Crystal & Symmetry & System & Theory & Remark & ΔEf [eV] \\
\hline
ScAl7N8 & Pm & neutral Sc on the Al site (site 4 of 7), 32-atom cell, from the pure elements & DFT (PBE) & - & -0.1 \\
monoclinic hafnium oxide & P21/c & neutral interstitial O, 24-atom cell, Hf-rich & DFT (PBEsol) & - & 7.0 \\
NaSi2N3 & Cm & neutral Na vacancy, 36-atom cell, from the pure elements & PET-OMat-S (machine-learned potential) & - & 2.1 \\
HfZrO4 & P-4m2 & neutral O vacancy (next to 2 Hf), 24-atom cell, from the pure elements & DFT (PBEsol) & - & 6.3 \\
Ag2AlGaTe4 & I-4 & neutral interstitial Al, 32-atom cell, from the pure elements & WC & doubtful: it includes the strain energy of another functional's geometry & 0.8 \\
InBPSb & R3m & neutral P vacancy, 28-atom cell, from the pure elements & DFT (PBE) & - & 1.7 \\
ZrSnS3Se & P3m1 & neutral S vacancy (site 3 of 3), 24-atom cell, from the pure elements & PBE+D3(BJ) & - & 1.8 \\
ZrNbN2 & P-6m2 & neutral Nb vacancy, 36-atom cell, from the pure elements & r2SCAN meta-GGA & doubtful: it includes the strain energy of another functional's geometry & 3.2 \\